Simulation summary

Within DFT (r2SCAN), interstitial B at the Σ3 (112)[1-10] symmetric tilt grain boundary in CsCl-type RuAl (one solute atom per 0.87 nm²) (remark: not checked against measurements; the host has moments that may be an artifact) is found to have a segregation energy from an interstitial site in bulk RuAl (negative if bound) (most stable site) of -1.34 eV.